At the HSE06 on r2SCAN geometries level, an O atom (bonded to 3 Ga; 2.31 Å from the defect) at interstitial H (charge +1; as a hydroxyl; nearest metals Ga at 2.3 Å, Ga at 2.4 Å, Ga at 2.5 Å, Ga at 2.5 Å and Ga at 3.1 Å) in a-Ga-Zn-O (cation ratio Ga:Zn = 5:1) (remark: such values missed their lab check; a learned potential made the glass) shows a ¹⁷O quadrupole coupling constant (C_Q) of 4.78 MHz.